β-Ga2O3 (C2/m), Os on Ga's site, on the Ga site with 6 O neighbours at a mean 2.00 Å, net spin 3 μB at charge +2 and 2 μB at charge +1 by DD-r2SCAN (remark: the host also self-traps holes; such values missed their lab check) -> vertical emission energy for radiative hole capture at charge state +1 1.60 eV, vertical optical transition energy for hole ionization at q = +2 3.45 eV
polar orthorhombic (Pca21) HfO2 with Ca on 6.25% of the cation sites and Ta on 12.5% of the cation sites, stress-free, one quasi-random Hf26Ta4Ca2O64 cell, uniform polarization reversal with oxygen crossing the cation planes, through Pbcm by HSE06 on r2SCAN+rVV10 geometries -> calculated electronic band gap (at the transition state) 4.7 eV
polar orthorhombic (Pca21) HfO2 with Mg on 3.12% of the cation sites and W on 3.12% of the cation sites, stress-free, one quasi-random Hf30MgWO64 cell, uniform polarization reversal through the tetragonal structure by r²SCAN (remark: not checked against measurements; the tetragonal structure is no minimum here, so the path may pass by others) -> energy barrier to polarisation reversal, ΔE_b 73.4 meV per formula unit, total energy change on polarization reversal with the dopant configuration frozen -1.5 meV per formula unit, ½ΔP on switching, c-axis component 51.2 μC/cm2
tin cluster containing 5 atoms, supported on rhodium(111), non-reacted adsorption configuration by GGA-PBEsol (remark: the same calculation in r2SCAN+rVV10 missed its lab check) -> ΔE(upright or heaped − flat-lying) 1.78 eV
wurtzite gallium nitride (P63mc, No. 186), defect pair of a Fe substitutional on Ga and an In substitutional on Ga (Fe_Ga–In_Ga), charge +1, spin 2, about Cs symmetry, nucleus: Ga with 4 N at 1.93 to 1.99 Å, 3.16 Å from the atom with the most spin, mean of 2 alike by r2SCAN on HSE06 geometries -> ⁶⁹Ga quadrupolar coupling constant C_Q 14.7 MHz, Voronoi atomic spin population ρ 0.009 electrons
amorphous oxide with a metal composition of In:Ga:Zn = 1:3:6, Ga atom (with a share of the trapped electrons; neighbours O at 1.88, 1.88 and 1.93 Å; nearest metal Zn at 2.52 Å; 1.69 Å from the defect) at an O vacancy holding one H (charge -1; as H on metal; the missing O was bonded to 1 Ga and 3 Zn; nearest metals Zn at 1.5 Å, Ga at 1.7 Å, Zn at 2.0 Å, Zn at 2.3 Å and Ga at 3.4 Å) by LAK ΔSCF on r2SCAN geometries (remark: not checked against measurements; a learned potential made the glass; metals trap two of the electrons, and in HSE06 such forms are almost never as stable as charge +1; without the cell's charged background, about 0.2 eV higher per unit of positive charge) -> XPS chemical shift ΔE_b of the Ga 2p level relative to its mean in the defect-free film -0.66 eV
wurtzite GaN with Mg on 8.33% of the cation sites and Sn on 8.33% of the cation sites, stress-free, one quasi-random Ga40Mg4Sn4N48 cell, uniform polarization reversal through the layered hexagonal structure by GGA-PBEsol (remark: not checked against measurements) -> energy barrier to polarisation reversal, ΔE_b 383.8 meV per formula unit, total energy change on polarization reversal with the dopant configuration frozen 1.5 meV per formula unit, ½ΔP on switching, c-axis component 129.3 μC/cm2
a-InGaZnO4 surface at a coverage of 6.9 OH/nm², band of the N-H stretch of hydrogen-bonded NH bonded to C and Si (one mode per cell) at the reacting site before the step O-SiH2(NHtBu)* + H2O → O-SiH2(OH)* + tBuNH2 (earlier: SiH2(NHtBu)2 binds at O-H and loses NHtBu as tBuNH2), slab model with a cell area of 1.2 nm² by r2SCAN+rVV10 (remark: such values missed their lab check in r2SCAN+rVV10; one small patch, and a learned potential made the glass) -> harmonic wavenumber 3323 cm-1, harmonic frequency ω of the deuterated analog (D for H) 2429 cm-1
pristine (0001) facet of Co, ordered monolayer of the carboxylic acid C7H5F9O2 (R-COOH → RCOO* + ½ H2, R = 1H,1H,2H,2H-perfluorohexyl) by rev-vdW-DF2 (remark: this kind of calculation missed its lab check) -> packing density with the lowest energy per molecule among 2.72, 3.17 and 3.81 3.17 molecules/nm²
aqueous complexation of the [Pt(C2H4NO2)(H2O)2]⁺ cation by the C2H4NO2⁻ anion to produce [Pt(C2H4NO2)2] + 2 H2O, ligand, in any protonation state: glycinate by ωB97M-V/SMD//B3LYP-D4 with no outer waters (remark: this method missed its lab check; the method's mean absolute error on like measurements is 9.3 log units) -> log stability constant (log₁₀ K) at 25 °C 23.9, ΔG° of reaction at 25 °C -136.7 kJ mol⁻¹
Ir(111) surface with a 1/4 ML (2×2) oxygen overlayer in fcc hollow sites, C atom (bonded to 2 H, N and C; C-N 1.39 Å, C-C 1.51 Å) of intact adsorbed SiH3(NEt2), at a coverage of 0.98/nm² by r2SCAN on r2SCAN+rVV10 geometries (remark: at best metastable, as a reacted form is lower) -> C Bader charge (ground state) 0.45 e, final-state Bader charge of C, including the core-hole charge -0.67 e, ΔN_Bader of the adsorbate (core-hole state minus ground state, overestimates charge transfer) 0.62
hexagonal Ru (ruthenium) (P63/mmc, No. 194), decohesion between adjacent (11-22) planes, interlayer spacing 1.14 Å at the cleavage plane by r²SCAN -> energy per unit area to pull the two half-crystals rigidly apart by 0.15 Å 0.205 J m⁻², energy per unit area to pull the two half-crystals rigidly apart by 0.3 Å 0.691 J m⁻², energy per unit area to pull the two half-crystals rigidly apart by 0.45 Å 1.309 J m⁻², energy per unit area to pull the two half-crystals rigidly apart by 0.54 Å 1.702 J m⁻², energy per unit area to pull the two half-crystals rigidly apart by 0.6 Å 1.965 J m⁻², energy per unit area to pull the two half-crystals rigidly apart by 0.8 Å 2.814 J m⁻²
rutile GeO2 (P42/mnm), As on Ge's site next to Si on Ge's site, charge 0, spin 1/2, about C2v symmetry, nucleus: As with 6 O at 1.94 to 1.95 Å, part of the defect and with the most spin by PBEsol on HSE06 geometries (remark: this charge is never the stable one) -> eQV_zz/h at the ⁷⁵As nucleus -22.0 MHz, Voronoi atomic spin population ρ 0.237 electrons
non-crystalline Si3N4 with areal densities of 4.3 fluorine atoms/nm² and 4.3 NH groups/nm², etch step (*N)2(*NH)SiF + HF(g) + HF(g) → (*N)(*NH)SiF2 + *NH + HF(g) (HF breaking the Si-N back bond (to *N), with a second HF as the proton's relay), Si site, starting coordination 1 F (1.59 Å) + 3 N (1.69, 1.80, 1.84 Å), rupture of the 1.80 Å bond, lateral cell area 1.16 nm² by rev-vdW-DF2//r2SCAN+rVV10 (remark: not checked against measurements; a ligand bridges two atoms, which the equation doesn't show; its edge-sharing tetrahedra may be unusually reactive; one patch of a glass that a learned potential made; one site of one small amorphous model; the surface is metastable, as it has a lower form) -> net energy change from isolated reactants to isolated products -0.08 eV
the reaction AlH3(N(CH3)3)* → AlH3* + N(CH3)3* on Al/Rh-terminated RhAl(110) precovered with 15.8 Rh per nm², 1.01 nm² cell by optB88-vdW//rev-vdW-DF2 (remark: the same calculation in rev-vdW-DF2 missed its lab check on clean surfaces' barriers; only an estimate, as no saddle converged) -> transition-state energy referenced to the vapor-phase reactant -1.81 eV
zinc- and silicon-codoped wurtzite AlN, with 16.7% and 16.7% of cation sites occupied, respectively, (0001) film under +2% biaxial strain, one quasirandom Al32Zn8Si8N48 supercell, lowest of the unconstrained polarization-reversal paths found, 48 f.u. reversed by r2SCAN+rVV10 (remark: not checked against measurements) -> energy barrier to polarisation reversal, ΔE_b 88.7 meV per formula unit
initially clean cubic TaN(100) after adsorption of 5.2 H atoms per nm², in-plane supercell area: 0.77 nm2 by rev-vdW-DF2//r2SCAN+rVV10 (remark: r2SCAN+rVV10's magnetism here may be an artefact; the slab may be too thin; the starting surface has a lower form) -> Φ 5.31 eV, Φ(modified) − Φ(unmodified) 1.80 eV
polar orthorhombic (Pca21) Hf0.5Zr0.5O2, (101) film at 0% biaxial strain, one quasi-random Hf16Zr16O64 cell, lowest unconstrained path found for polarization reversal in 32 formula units by r2SCAN+rVV10 -> transition-state cell volume normalised by the number of cation sites 33.33 Å^3, calculated electronic band gap (at the transition state) 4.6 eV
α-quartz silica (P3221, No. 154), defect pair of a S substitutional on O and a Zr substitutional on Si (S_O–Zr_Si), charge -1, spin 1/2, about C1 symmetry, nucleus: Zr with 3 O at 1.97 to 2.00 Å and 1 S at 2.47 Å, part of the defect and with the most spin by DD-PBE0 on HSE06 geometries (remark: not checked against measurements) -> C_Q(⁹¹Zr) -51.1 MHz
a-TeO2, reaction Te-O + H2O → Te-OH + H-O of one molecule with one Te-O bond, mean value for 3 representative bonds by r2SCAN on r2SCAN+rVV10 geometries (remark: barely checked against measurements; a learned potential made the glass; probably about 0.2 eV too low, to judge by coupled cluster on molecules; many such bonds gave no path; at some sites the attacked bond doesn't fully break) -> transition-state energy relative to the gas-phase molecule and pristine glass 1.30 eV, activation energy E_a from the lowest-energy pre-reaction state at the bond 1.27 eV
regular Si–O bond near the interface between amorphous SiO2 and amorphous Y2O3 on top of it, 0.7 Å into the amorphous SiO2 from interface 1, total charge 0, reaction: among the atoms of Si-O + a free H atom, a step that breaks Y-O, Y-O and Si-O and forms Y-O, Y-O, Y-O and O-H by r²SCAN (remark: one path at one site in one model; an end point may not be fully relaxed; may include a change elsewhere in the stack; not checked against measurements) -> reaction energy -0.50 eV
hydroxylated anatase TiO2(001) surface (4.7 terminal OH/nm²), surface Ti atom (bonded to 6 O; 1.6 Å below the adsorbate-free surface's top heavy atom) beside reacted MeSO3H (split into CH3O3S (on Ti) and H (on O)), at a coverage of 0.78/nm² by PBEsol ΔSCF on r2SCAN+rVV10 geometries (remark: its lab check passed, but had no case like this; the real surface's full reconstruction is left out; its calibration, in a metal, may not carry over; other products may be lower; less sure for a transition metal in a compound) -> Ti 2p3/2 BE (vs. E_vac of the adsorbate-free surface, one-point calibration to experiment) 462.88 eV
amorphous In-Ga-Zn oxide (In:Ga:Zn = 10:1:1), O atom (bonded to 3 In and 1 Ga; 3.02 Å from the defect) at an O vacancy (charge 0; the missing O was bonded to 2 In, 1 Ga and 1 Zn; nearest metals In at 1.4 Å, Ga at 1.7 Å, In at 2.5 Å, Zn at 2.6 Å and In at 3.5 Å) by LAK on r2SCAN geometries (remark: such values missed their lab check; a learned potential made the glass) -> nuclear quadrupole coupling constant C_Q of ¹⁷O -1.61 MHz
otherwise bare Ge(001)-(2×1), reaction NH2* → NH* + H* (decomposition of an adsorbed fragment; the group's H moves to a surface Ge atom that is two bonds from its site, and its N atom bonds to a surface Ge atom that is bonded to its site) at neighbouring atoms of two dimers in one row (Ge-NH2 and Ge-H), 2.56 nm² simulation cell by RPBE//r2SCAN+rVV10 (remark: not checked against measurements; a state with two lone dangling bonds may have a lower, spin-polarized form; its electronic state is in doubt) -> Δ_rE 1.32 eV
rutile tin dioxide, Y substitutional on Sn (Y_Sn), μ_tot(q = +1) = 2 μB, μ_tot(q = 0) = 1 μB by HISS (remark: such values missed their lab check) -> structural relaxation energy of the q = +1 state from the atomic positions of the q = 0 state 1.38 eV, dimensionless Huang–Rhys coupling constant S for the defect relaxing in charge state +1 from its charge 0 geometry 46, effective phonon energy at charge +1, +1/0 configuration coordinate 26 meV, structural relaxation energy of the q = 0 state from the atomic positions of the q = +1 state 1.48 eV, dimensionless Huang–Rhys coupling constant S for the defect relaxing in charge state 0 from its charge +1 geometry 45, effective phonon energy at charge 0, +1/0 configuration coordinate 29 meV
amorphous Ga-Zn-O with Ga:Zn = 1:1, Ga atom (bonded to 4 O at 1.83 to 1.90 Å), quenched structure 3, no defects by r2SCAN with semicore states (remark: such values missed their lab check; a learned potential made the glass) -> C_Q(⁷¹Ga) 23.2 MHz
wz-ZnS with a cation-site Cd concentration of 50%, fully relaxed, one Zn24Cd24S48 SQS, uniform switching through the layered hexagonal (P6_3/mmc) structure by LDA (remark: the same calculation in r2SCAN+rVV10 missed its lab check; real films switch at far lower fields) -> homogeneous-switching coercive field from the path's steepest slope, forward 37.1 MV/cm, intrinsic coercive field from max. dE/dP along the path, backward switching 36.9 MV/cm
w-aluminum nitride, Pd substitutional on Al (Pd_Al), μ_tot(q = 0) = 3 μB, μ_tot(q = -1) = 2 μB by HISS -> ΔQ in the one-dimensional configuration coordinate diagram (0/-1) 0.88 amu^½ Å, peak atomic displacement for the 0/-1 charge-state pair 0.13 Å
amorphous GeS2, reaction Ge-S + H2 → Ge-H + H-S of one molecule with one Ge-S bond, at one 2.26 Å bond picked as typical, with the attacked Ge bonded to 4 S, and the leaving S to 2 Ge at an angle of 83° to the bond, in the product by r2SCAN+rVV10 (remark: a learned potential made the glass) -> d(Ge–S) between the attacked and leaving atoms 3.56 Å, distance from the molecule-derived attacking H to the attacked Ge site 1.52 Å, d(H_attacking–H_transferred) 2.14 Å, interatomic distance between the departing S and the migrating H 1.35 Å
wz-BeO with a cation-site Zn concentration of 33.3%, fully relaxed, one Be32Zn16O48 SQS, uniform switching through the layered hexagonal (P6_3/mmc) structure by r²SCAN (remark: the same calculation in r2SCAN+rVV10 missed its lab check; real films switch at far lower fields) -> homogeneous-switching coercive field from the path's steepest slope, forward 36.7 MV/cm, intrinsic coercive field from max. dE/dP along the path, backward switching 37.9 MV/cm
amorphous oxide with a metal composition of In:Ga:Zn = 5:1:3, O atom (bonded to 2 In and 1 Ga; 3.53 Å from the defect) at an O vacancy holding one H (charge -1; as H on metal; the missing O was bonded to 4 In; nearest metals In at 1.8 Å, In at 1.9 Å, In at 2.1 Å, In at 2.8 Å and Ga at 3.7 Å) by HSE06 on r2SCAN geometries (remark: such values missed their lab check; a learned potential made the glass; it may ionize in a larger cell; metals trap two of the electrons, and in HSE06 such forms are almost never as stable as charge +1) -> nuclear quadrupole coupling constant C_Q of ¹⁷O 4.66 MHz
gas-phase metathesis of SiH3N(CH3)2 with In(CH3)3 yielding SiH2(CH3)(N(CH3)2) and InH(CH3)2 by r2SCAN-D4//ωB97X-D3(BJ) (remark: not checked against measurements) -> ΔH‡(298 K) relative to separated reactants on the singlet surface 72.1 kJ mol⁻¹